When α-O [C2/m] (at 4.5 GPa) is calculated with PBEsol+D3(BJ), the atomic volume is 12 Å³ per atom.
We ran MACE-MPA-0 (machine-learned potential) on MgCdSSe [P3m1, No. 156] (at 2 GPa) and found that its atomic volume is 26 Å³ per atom.
When La5AgS8 [F-43m, No. 216] is calculated with PET-OMAD-S (machine-learned potential), the atomic volume is 29 Å³ per atom.
We ran hybrid DFT (HSE06) on Ti2GaC [R3m, No. 160] and found that its atomic volume is 14 Å³ per atom.